Computed values

SevenNet-0+D3(BJ) (machine-learned potential) predicts that triclinic GaCuCl4 (space group P-1) (remark: without LO-TO splitting) has a highest Γ-point phonon frequency of 348 1/cm.
GGA-PBEsol predicts that tetragonal CrLiNaO4 (space group I-4) has an E_form of -2.01 eV per atom.
r²SCAN gives cubic Ba2AsTaO6 (space group Fm-3m) a hole conductivity effective mass (directional harmonic mean) of 0.320 mₑ and a median energy of optical transitions of 6.644 eV.
PBEsol+SOC gives cubic Zn2AgLa (space group Fm-3m) a second-order elastic constant C44 of 16.88 GPa, a ν_VRH of 0.388, a polycrystalline P-wave velocity of 3.532 km/s, a transverse sound velocity vt of the polycrystalline aggregate of 1.513 km/s and a Debye temperature from elastic constants of 187.9 K.
M08-HX predicts that triclinic GaSe2 (space group P1) (+2.4% uniaxial deformation along [100], cell otherwise fixed) has a theoretical electronic band gap of 3.98 eV.
GGA-PBEsol predicts that monoclinic PdAgPt4Ge2 (space group Cm) has a cell volume per atom of 15.2 Å3/atom.
r²SCAN50 gives SbSe2 (space group C2/m) (+2% biaxial strain in the (001) plane) a theoretical electronic band gap of 3.37 eV.
GGA-PBEsol predicts that orthorhombic Ba3SiS (space group Imma) has an E_form of -0.96 eV per atom.